| crystal | space group | functional | remark | result | measured |
|---|---|---|---|---|---|
| Sc2AlN3 | I4/mmm | PET-OMat-S (machine-learned potential) | - | shear modulus (Hill average) 153.2 GPa; Young's modulus (Hill average) 365.3 GPa; elastic constant C11 410.4 GPa; elastic constant C12 52.24 GPa; elastic constant C13 123.0 GPa; elastic constant C33 365.1 GPa | - |
| Y2C2N4O | C2/c | MACE-MPA-0 (machine-learned potential) | - | shear modulus (Hill average) 45.21 GPa; Young's modulus (Hill average) 121.9 GPa; Poisson's ratio (Hill average) 0.348; longitudinal speed of sound in a polycrystal 6.963 km/s; transverse speed of sound in a polycrystal 3.358 km/s; elastic Debye temperature 482.9 K | - |
| γ-InSe | R3m | PBE+D3(BJ) | - | shear modulus (Hill average) 14.88 GPa; Young's modulus (Hill average) 37.72 GPa; elastic constant C11 63.83 GPa; elastic constant C12 20.43 GPa; elastic constant C13 13.53 GPa | - |
| t-zirconium dioxide | - | PBEsol | - | shear modulus (Hill average) 76.91 GPa; Young's modulus (Hill average) 203.4 GPa; elastic constant C11 372.6 GPa; elastic constant C12 223.3 GPa; elastic constant C13 65.42 GPa | Young's modulus 210 GPa (tetragonal, ceramic, approximate value, Y2O3-stabilised); ZrO2 (baddeleyite, P21/c): shear modulus 97 GPa |
| CuZnO2 | P3m1 | MACE-MPA-0 (machine-learned potential) | - | shear modulus (Hill average) 23.14 GPa; Young's modulus (Hill average) 65.43 GPa; elastic constant C11 164.2 GPa; elastic constant C12 123.4 GPa; elastic constant C13 96.88 GPa; elastic constant C33 173.1 GPa | - |
| ordered GaP0.75As0.25 | Pm | r²SCAN | - | shear modulus (Hill average) 54.96 GPa; Young's modulus (Hill average) 135.4 GPa; Poisson's ratio (Hill average) 0.232; Vickers hardness (empirical estimate) 8.299 GPa; longitudinal speed of sound in a polycrystal 5.944 km/s | - |
| Ru4Sn3Si | R3 | PET-OMat-S (machine-learned potential) | - | shear modulus (Hill average) 55.92 GPa; Young's modulus (Hill average) 149.2 GPa; elastic constant C11 233.9 GPa; elastic constant C12 120.9 GPa; elastic constant C13 96.22 GPa; elastic constant C33 256.2 GPa | - |
| CaHfB4C4 | P4/m | MACE-MPA-0 (machine-learned potential) | - | shear modulus (Hill average) 97.21 GPa; Young's modulus (Hill average) 252.9 GPa; elastic constant C11 566.7 GPa; elastic constant C12 322.7 GPa; elastic constant C13 37.24 GPa; elastic constant C33 258.4 GPa | - |
| Sr3HfZr2O9 | P4/mmm | CHGNet 0.3.0 (machine-learned potential) | - | shear modulus (Hill average) 68.34 GPa; Young's modulus (Hill average) 179.4 GPa; elastic constant C11 304.4 GPa; elastic constant C12 93.24 GPa; elastic constant C13 84.76 GPa; elastic constant C33 299.3 GPa | - |
| AsNbO4 | Cmmm | SevenNet-l3i5 (machine-learned potential) | - | shear modulus (Hill average) 72.57 GPa; Young's modulus (Hill average) 185.4 GPa | - |
| TiCu | R-3m | EAM (force field) | doubtful: it relaxed to a cell whose proportions differ from the given one's by over 8% | shear modulus (Hill average) 29.02 GPa; Young's modulus (Hill average) 78.65 GPa; elastic constant C11 159.9 GPa; elastic constant C12 71.05 GPa; elastic constant C13 51.77 GPa; elastic constant C33 147.4 GPa | TiCu (amorphous): Young's modulus 96.7 GPa (293 K) |
| LaCuMo2O6 | P4/mmm | CHGNet 0.3.0 (machine-learned potential) | doubtful: the cell is unstable against strain in DFT | shear modulus (Hill average) 15.32 GPa; Young's modulus (Hill average) 44.53 GPa; elastic constant C11 173.1 GPa; elastic constant C12 136.0 GPa; elastic constant C13 148.9 GPa; elastic constant C33 250.3 GPa | - |
| Mn2NiGaN | P4/mmm | SevenNet-l3i5 (machine-learned potential) | - | shear modulus (Hill average) 63.19 GPa; Young's modulus (Hill average) 158.8 GPa; elastic constant C11 388.5 GPa; elastic constant C12 21.42 GPa; elastic constant C13 11.11 GPa; elastic constant C33 180.4 GPa | - |
| SrPbHf2O6 | Pmm2 | MACE-MPA-0 (machine-learned potential) | - | shear modulus (Hill average) 69.60 GPa; Young's modulus (Hill average) 180.6 GPa; Poisson's ratio (Hill average) 0.297; longitudinal speed of sound in a polycrystal 5.297 km/s; transverse speed of sound in a polycrystal 2.844 km/s; elastic Debye temperature 388.4 K | - |
| alpha-quartz SiO2 | P3121 | CHGNet 0.3.0 (machine-learned potential) | - | shear modulus (Hill average) 37.78 GPa; Young's modulus (Hill average) 88.57 GPa; elastic constant C11 89.59 GPa; elastic constant C12 8.59 GPa; elastic constant C13 29.61 GPa; elastic constant C33 94.43 GPa | shear modulus 29.47 GPa (quartz, single crystal, for shear mode of quartz microbalance plate, not isotropic average), Young's modulus 76 GPa (quartz, single crystal, whisker, tensile along whisker axis), C11 87 GPa (α quartz, single crystal), C12 6.99 GPa (α-quartz, single crystal, 298 K), C13 11.93 GPa (α-quartz), C33 105.75 GPa (α-quartz, single crystal, 293 K, ultrasonic) |
| NaMo3O9 | P6/mmm | PET-OMAD-S (machine-learned potential) | - | shear modulus (Hill average) 92.73 GPa; Young's modulus (Hill average) 234.2 GPa; elastic constant C11 326.9 GPa; elastic constant C12 102.7 GPa; elastic constant C13 32.74 GPa; elastic constant C33 498.9 GPa | - |